Computed values

r²SCAN run on zinc-blende InAs in F4̄3m, substitutional Sn on the As site, defect charge of -1 (remark: the host's gap nearly or wholly closes in this functional) finished: stretching force constant between Sn and In (the 4 nearest In) = 6.8 eV/Å²
r²SCAN run on amorphous In-Ga oxide (In:Ga = 3:1), O atom (bonded to 2 In and 1 Ga; 2.80 Å from the defect) at interstitial H (charge -1; as H on metal; nearest metals In at 1.8 Å, In at 2.0 Å, Ga at 2.8 Å, In at 3.0 Å and Ga at 3.7 Å) (remark: not checked against measurements; a learned potential made the glass; usually not the lowest form at this charge; without the cell's charged background, about 0.2 eV higher per unit of positive charge; with the core hole its sign may differ) finished: initial-state O 1s binding-energy shift (relative to its element's mean in the defect-free film) = -0.67 eV, initial-state O 1s binding-energy shift (relative to the same atom without the defect) = -0.26 eV
rev-vdW-DF2 run on SiH₃OC(CH₃)(CHC(CH₃)(O))* → SiH₂OC(CH₃)(CHC(CH₃)(O))* + H* on the Si-terminated IrSi(011) surface (b < a < c) (remark: this method missed its lab check; the saddle has no imaginary mode on a rigid slab; it probably has a faster way to split; the saddle is mainly another motion than the bond's breaking) finished: energy of the transition state relative to the gas-phase reactant = -1.82 eV
scalar-relativistic Hartree-Fock run on Mo–Xe pair (neutral atoms, isolated), lowest-lying state found, central collision (b = 0), energy in the centre-of-mass frame (remark: not checked against measurements) finished: distance of closest approach (at 1000 eV) = 0.716 Å, distance of closest approach (at 3000 eV) = 0.512 Å
r2SCAN + transition-state theory with r2SCAN vibrations run on Al₃Zr in Pm3̄m, paired Al and Zr vacancies (remark: this method missed its lab check on diffusion in compounds; a lower path may exist) finished: log10 of the defect's own diffusion coefficient in cm²/s at 300 °C = -22.6
LDA run on Fe-doped tetragonal (P42/nmc) HfO₂ with Fe on 12.5% of cation sites and compensating vacancies on 3.12% of O sites, zero external stress, random alloy modelled by one Hf₂₈Fe₄O₆₂ SQS (remark: not checked against measurements; the tetragonal cell is distorted, and is tetragonal only on average; the gap is narrow, which makes responses unsure) finished: mean optical permittivity = 5.52
rev-vdW-DF2//r2SCAN+rVV10 run on OH-terminated α-cristobalite SiO₂(101) (4.9 single silanols/nm²), etch step (*NH)2(*O)SiF + CH3F(g) → (*NH)(*O)SiF2 + *NH(CH3) (CH3F breaking the Si-N back bond; NH in place of two of the site's O neighbours), lateral cell area of 1.63 nm² (remark: not checked against measurements) finished: adsorption energy before reaction (negative if bound) = -0.44 eV, reaction energy (from the separated reactants to the product) = 0.27 eV, reaction energy (from the separated reactants to the product, at the best site found) = -0.33 eV
transition-state theory on r2SCAN+rVV10 run on TiN(111), with a full layer of F in the places of the next N, reaction F* + BuSH → SBu* + HF (BuSH = butanethiol), 0.93 nm² cell, gas at 10 Pa (remark: this method missed its lab check on sticking probabilities) finished: Arrhenius activation energy of the reaction from the adsorbed state (250 °C) = 1.43 eV, log10 of the prefactor of the reaction from the adsorbed state in s⁻¹ (250 °C) = 11.1, log10 of the rate constant of the reaction from the adsorbed state in s⁻¹ (250 °C) = -2.7, log10 of the reverse rate constant in s⁻¹ (250 °C) = -1.4, log10 of the reaction probability per collision (250 °C) = -16.1
r2SCAN+rVV10 with PBEsol's Born charges and ε∞ run on (In, Ta) co-doped anatase TiO₂ (4 In_Ti + 4 Ta_Ti in 8 f.u.), lowest in energy of the arrangements tried, relaxed to σij = 0, P2/c space group, ideal anatase frame with a ≤ b, one domain, fixed-strain response at 0 K (remark: this method missed its lab check) finished: lowest principal static permittivity = 10.6, middle principal static permittivity = 11.9, highest principal static permittivity = 13.3
ωB97M(2)//PBE0-D3(BJ) run on the gas-phase reaction Zr(NMe2)3(OiPr) → Zr(NMe2)3(OH) + propene (remark: not checked against measurements) finished: activation enthalpy at 298 K (one step) = 269.1 kJ/mol
PBE0-D3(BJ) run on the gas-phase reaction [BaMe2]2 → 2 BaMe2 (remark: not checked against measurements) finished: dissociation enthalpy at 298 K = 195.2 kJ/mol, reaction entropy at 298 K and 1 bar = 219 J/(mol K)
DD-PBE0 on HSE06 geometries run on monoclinic HfO2 in P21/c, W on Hf's site, charge -2, spin 1, about C1 symmetry, nucleus: O with 3 Hf at 2.14 to 2.20 Å and 1 W at 2.36 Å, 2.36 Å from the atom with the most spin (remark: this charge is never the stable one) finished: isotropic ¹⁷O hyperfine coupling a = -7.75 MHz, axial ¹⁷O hyperfine coupling b (A∥ = a + 2b) = -1.50 MHz, quadrupole coupling eQVzz/h of ¹⁷O = -0.67 MHz, net spin on the atom (in its Voronoi cell) = 0.058 electrons
ωB97M-V//ωB97X-D3(BJ) run on gas-phase dissociation GeF4(OMe2)⁻ (in loosely held pieces) → GeF4⁻ + Me2O (remark: not checked against measurements) finished: dissociation energy at 0 K = 0.27 eV
r²SCAN run on C54 TiSi₂, H hopping between interstitial positions, path: the lowest for long-range travel along one line (remark: not checked against measurements) finished: migration barrier = 0.39 eV
HSE06 on r2SCAN+rVV10 geometries run on wurtzite GaN with 16.7% La on the cation sublattice, (0001) film under -3% biaxial strain, one quasirandom Ga₄₀La₈N₄₈ supercell, lowest of the unconstrained polarization-reversal paths found, 48 f.u. reversed (remark: not checked against measurements) finished: switching barrier = 70.1 meV per formula unit
rev-vdW-DF2 run on elementary step CHCCHC* + * → CHCCH* + C* on Ir(111) (remark: not checked against measurements) finished: reaction energy (each species adsorbed separately) = 0.14 eV
r2SCAN on HSE06 geometries run on zinc-blende Si₀.₅Ge₀.₅ in F4̄3m, vacancy–vacancy defect pair (Va_Ge–Va_Si), an ordered alloy, charge -2, spin 1, about Cs symmetry, nucleus: Si with 4 Ge at 2.40 to 2.44 Å, 4.33 Å from the atom with the most spin, mean of 4 alike finished: net spin on the atom (in its Voronoi cell) = 0.059 electrons
transition-state theory on rev-vdW-DF2//r2SCAN+rVV10 run on bare (111) face of copper, reaction HfCp(NMe2)3 → Hf(C5H5)(NMe2)2* + NMe2* (HfCp(NMe2)3 = (cyclopentadienyl)tris(dimethylamido)hafnium) at a full inhibitor layer of 3-hexyne (bound by hexyne → C6H9* + ½ H2; 2.7 per nm²), less one molecule per cell,, 1.48 nm² surface unit cell, gas-phase pressure of 10 Pa (remark: not checked against measurements; an unconfirmed saddle; the inhibitors move aside, over an unknown barrier; with estimated vibrations) finished: log10 of the rate constant of the reaction from the adsorbed state in s⁻¹ (250 °C) = -10.5
ωB97M-V//ωB97X-D3(BJ) run on the gas-phase dissociation TiClBr⁺ → TiCl⁺ + Br (remark: not checked against measurements) finished: dissociation energy at 0 K = 3.08 eV
rev-vdW-DF2//r2SCAN+rVV10 run on amorphous TiO₂ with 4.1 OH/nm², MoF6 adsorbed, lateral cell area: 1.46 nm² (remark: not checked against measurements; one patch of a glass that a learned potential made) finished: molecular adsorption energy (negative if bound) = -0.62 eV
r²SCAN run on InGaZnO₄ (amorphous, quench rate = 270 K/ps), O atom (bonded to 2 Ga and 2 Zn; 3.86 Å from the defect) at interstitial H (charge -1; as H on metal; nearest metals Zn at 1.6 Å, Zn at 1.8 Å, In at 2.7 Å, Zn at 3.2 Å and Zn at 3.6 Å) (remark: such values missed their lab check; a learned potential made the glass; the structure isn't a minimum in HSE06; usually not the lowest form at this charge) finished: quadrupole coupling C_Q of ¹⁷O = -2.86 MHz, field-gradient asymmetry η = 0.58
scalar-relativistic r2SCAN run on He–Au pair (neutral atoms, isolated), different orbitals for different spins, lowest state found finished: expectation value of S² (0.1 Å apart) = 0.75, expectation value of S² (0.125 Å apart) = 0.75, expectation value of S² (0.15 Å apart) = 0.75, expectation value of S² (0.2 Å apart) = 0.75, expectation value of S² (0.25 Å apart) = 0.75, expectation value of S² (0.3 Å apart) = 0.75
scalar-relativistic CCSD(T) run on W–Pb pair (neutral atoms, isolated), state: lowest found, energy reference: free atoms (remark: not checked against measurements; lacks spin-orbit coupling, which matters here) finished: interaction energy (1.2 Å apart) = 147.2 eV, interaction energy (1.3 Å apart) = 97.56 eV, interaction energy (1.4 Å apart) = 64.84 eV, interaction energy (1.5 Å apart) = 42.51 eV, interaction energy (1.6 Å apart) = 27.70 eV, interaction energy (1.8 Å apart) = 11.13 eV
r2SCAN+rVV10 run on Al₀.₇₅Sc₀.₂₅N in the zinc blende structure with calcium occupying 12.5% of the cation sites and compensating vacancies at 4.17% of the nitrogen sites, zero external stress, random alloy modelled by one Al₃₀Sc₁₂Ca₆N₄₆ SQS finished: volume per cation site = 24.09 Å³